First-principles data

According to LDA (VWN), W3Ta (space group Pm-3n) (remark: doubtful) has a density of electronic states g(E) within roughly 0.2 eV on either side of the Fermi level of 0.689 states/eV per atom.
According to SOGGA, Bi4S4ICl3 (space group P3m1) (remark: doubtful) has a mh* (harmonic average over directions) of 1.164 m_e.